First-principles data

formula & system & method & remark & ⁸⁹Y principal hyperfine coupling constant (smallest in magnitude) [MHz] & ⁸⁹Y principal hyperfine coupling constant (intermediate in magnitude) [MHz] & ⁸⁹Y hyperfine A-tensor eigenvalue of largest magnitude [MHz] \\
\hline
cubic Y$_2$O$_3$ & Ca$_\text{Y}$–N$_\text{O}$, charge +1, spin 1/2, on the Y site with 6 O at a mean 2.28 Å, about C1 symmetry, nucleus: Y with 6 O at 2.18 to 2.52 Å, 3.36 Å from the atom with the most spin & HSE06 & the isotropic part lacks core polarization & -4.59 & -4.64 & -7.25 \\